First-principles data

Within PBEsol, GaZr<sub>6</sub>Sb [Pm-3, No. 200] is found to have a calculated E<sub>g</sub> of 0.00 eV.
Cs4Au2PBi [Amm2] was studied in optB88-vdW, where its calculated E<sub>g</sub> equals 0.96 eV.